DFT results

## wurtzite AlN (space group P63mc), interstitial C, charge +2
PBEsol (partly with r²SCAN force constants) + T-matrix results
remark: not checked against measurements; the defect's scattering is probably a little low; a charged defect's resonance can depend on the cell's size; from a small supercell, whose images affect the defect strongly
lowest resonance frequency of phonon scattering from scattering phase shifts, sharp and broad resonances alike: 4.1 THz

## β-carborundum, Rh_Si defect, in the q = +1 charge state
HSE06 (partly with r²SCAN force constants) + T-matrix results
remark: not checked against measurements; the defect's scattering is probably a little low; a charged defect's resonance can depend on the cell's size; from a small supercell, whose images affect the defect strongly
lowest resonance frequency of phonon scattering from scattering phase shifts, sharp and broad resonances alike: 4.7 THz